crystal; symmetry; system; method; remark; total spin magnetic moment of the cell [μB]; maximum local spin moment [μB]
monoclinic RbGeF2Cl; P2_1/m; substitutional oxygen impurity at the chlorine site (O_Cl), 1 in 6; r²SCAN+D3(BJ)-ATM; -; 1; 0.197
monoclinic Al3In2ScN6; Cm; substitutional cadmium impurity at the aluminum site (Cd_Al) (site 2 of 3), 1 in 9; DFT-PBEsol; -; 0.961; 0.169
zinc-blende GaAs; F-43m; Cu substituting for Ga, 1 in 16; r²SCAN+D3(BJ)-ATM; doubtful: the moment doesn't fit the electron count, so bands are partly filled on this k-mesh; 0.889; 0.166
orthorhombic ZnSiO3; Ibam; substitutional gallium impurity at the silicon site (Ga_Si), 1 in 12; v2-sregTM; -; 0.981; 0.221